Calculated properties

Calculations on an oxygen interstitial in baddeleyite-type HfO2 (total spin moment of 1 μB in the -1 charge state and 0 μB in the -2 charge state) with r2SCAN (remark: one charge is never the lowest (negative U); such energies were too low in their lab check) yield a vertical emission energy if radiative (electron capture at charge -1) of 1.46 eV.
Calculations on the etch step (*N)3Si(NH2) + HF(g) → (*N)3SiF + NH3(g) (HF replacing NH2) on non-crystalline Si3N4 with surface concentrations [NH2] = 4.3 nm⁻² and [NH] = 4.3 nm⁻² (reaction site: Si, initial bonds to N: 1.73, 1.73, 1.79 and 1.79 Å, bond broken: 1.73 Å, cell area: 1.16 nm²) with r2SCAN+rVV10 (remark: one patch of a glass that a learned potential made; one site of one small amorphous model; the surface is metastable, as it has a lower form) yield a theoretical gap of the thin slab with its surface states (before the step) of 3.74 eV.
Calculations on an O atom (bonded to 2 In and 1 Ga; 3.76 Å from the defect) at an O vacancy (charge 0; the missing O was bonded to 2 In and 2 Zn; nearest metals In at 1.7 Å, Zn at 1.8 Å, In at 2.4 Å, Ga at 3.0 Å and Zn at 3.5 Å) in amorphous-phase InGaZnO4 with HSE06 on r2SCAN geometries (remark: such values missed their lab check; a learned potential made the glass; includes a lasting rearrangement of the glass) yield a quadrupole coupling C_Q of ¹⁷O of 5.22 MHz.
With ωB97M-V//ωB97X-D3(BJ), we obtain for the MoHCl3⁺ + Cl dissociation channel of the isolated, rearranged MoHCl4⁺ ion (remark: not checked against measurements) a dissociation energy at 0 K of 3.13 eV.
Calculations on an isolated pair of neutral Be and Ta atoms (lowest electronic state found, classical scattering by the repulsive part of the potential, by centre-of-mass energy) with scalar-relativistic PBE0 (remark: not checked against measurements) yield a momentum-transfer cross section (at 100 eV) of 2.35 Å², a momentum-transfer cross section (at 300 eV) of 1.32 Å², a momentum-transfer cross section (at 1000 eV) of 0.616 Å² and a momentum-transfer cross section (at 3000 eV) of 0.271 Å².
Calculations on the reaction Ru(acac)3* + O* → Ru(CH3C(O)CHC(CH2)O)(acac)2* + OH* on Ru(0001) precovered with 5.0 O per nm² (1.59 nm² cell, acac: acetylacetonate) with rev-vdW-DF2 yield a C-H distance in the transition state (breaking bond) of 1.42 Å, a H-O distance in the transition state (forming bond) of 1.16 Å, a magnitude of the transition state's imaginary frequency (rigid slab) of 982 cm-1, a net Bader charge on the adsorbate in the transition state of -1.38 e and a zero-point correction to the forward barrier of -0.11 eV.
With rev-vdW-DF2//r2SCAN+rVV10, we obtain for the reaction N2H4 → NHNH2* + H* (dissociative adsorption) on W(110) clean surface (1.13 nm² surface cell) (remark: r2SCAN+rVV10 missed its lab check on barriers) an activation barrier (from the adsorbed state) of 0.61 eV, a transition-state energy (relative to the separated reactants) of -1.23 eV and a reverse barrier of 1.91 eV.
Calculations on a short-circuited TiC(111)/GaN(0001)/TiC(111) capacitor with a wurtzite film and C-terminated electrodes (8 cation planes thick, rock-salt TiC strained to fit the film, single domain, planes counted from the interface that the polarization points away from) with r2SCAN+rVV10 (remark: not checked against measurements; an interface reacted) yield an out-of-plane polar cation-anion offset in cation plane 1 of 2.22 Å, an out-of-plane polar cation-anion offset in cation plane 2 of 0.66 Å, an out-of-plane polar cation-anion offset in cation plane 3 of 0.66 Å, an out-of-plane polar cation-anion offset in cation plane 4 of 0.66 Å, an out-of-plane polar cation-anion offset in cation plane 5 of 0.66 Å and an out-of-plane polar cation-anion offset in cation plane 6 of 0.66 Å.